1. glassy Ga2O3, reaction Ga-O + HBr → Ga-Br + H-O of one molecule with one Ga-O bond, in the product state for one representative 1.84 Å Ga–O bond, attacked Ga initially coordinated by 4 O, leaving O by 3 Ga at 114° and 114° to that bond: r²SCAN+rVV10 (remark: a learned potential made the glass; other bonds change too; the molecule falls apart with no barrier; the attacked bond doesn't fully break) Bader charge on Ga at the site of attack 1.92 e, Bader charge q(O) of the leaving atom -1.31 e, Bader effective charge of the Br atom originating from the molecule -0.58 e, net Bader charge on the transferring H 0.66 e